Q: What does PBE+D3(BJ) give for a sheet of MoSTe (R3m) (5 layers)?
A: The cleavage energy is 0.9 J/m2.

Q: What does LDA give for a sheet of graphite (C) (P63/mmc) (2 layers) (remark: doubtful)?
A: The cleavage energy is 0.2 J/m2.

Q: What does PBE+D3(BJ) give for a free-standing 2D crystal of Mo1 S3 Se3 W2 (Cm) (layer count 1)?
A: The cleavage energy is 0.5 J/m2.

Task: estimate the r2SCAN+rVV10 result for a sheet of MoSeTe (Cm) (2 layers) (remark: doubtful: it includes the strain energy of another functional's geometry).
Answer: cleavage energy 0.3 J/m2

Task: estimate the PET-OMat-S+D3(BJ) (machine-learned potential) result for a sheet of WMoS2Se2 (Cm) (1 layer).
Answer: cleavage energy 0.5 J/m2

Task: estimate the PET-OMAD-S+D3(BJ) (machine-learned potential) result for a free-standing 2D crystal of In1 Sb1 Se3 (R3m) (N = 2 layers).
Answer: cleavage energy 0.7 J/m2

Task: estimate the PBE+D3(BJ) result for a free-standing 2D crystal of Hf1 S1 Te1 (P3m1) (N = 3 layers).
Answer: cleavage energy 0.5 J/m2

Q: What does optB88-vdW give for a free-standing 2D crystal of S1 Se1 Si1 (P3m1) (N = 3 layers)?
A: The cleavage energy is 0.4 J/m2.

Q: What does PBE+D3(BJ) give for a free-standing 2D crystal of ordered HfTe1.5S1.5 (Pm) (N = 2 layers) (remark: doubtful)?
A: The cleavage energy is 0.5 J/m2.

Q: What does PBE+D3(BJ) give for a free-standing 2D crystal of As1 Br1 Cu1 Zn1 (R3m) (N = 4 layers) (remark: doubtful)?
A: The cleavage energy is 0.4 J/m2.

Q: What does rev-vdW-DF2 give for a free-standing 2D crystal of O1 S1 Zr1 (P3m1) (layer count 1)?
A: The cleavage energy is 0.4 J/m2.

Q: What does PBE+D3(BJ) give for a free-standing 2D crystal of S1 Se1 Sn1 (P21/m) (N = 3 layers)?
A: The cleavage energy is 0.3 J/m2.